Simulation summary

| Crystal | Symmetry | Functional | Remark | E_mix (ref. MgZnO2 and CdZnO2, both P3m1) [meV/atom] |
|---|---|---|---|---|
| Zn3CdMg2O6 | #146 | LDA | doubtful: it includes the strain energy of another functional's geometry | -4.928 |
| MgCd2Zn3O6 | R3 | PW91 | doubtful: it includes the strain energy of another functional's geometry | -3.315 |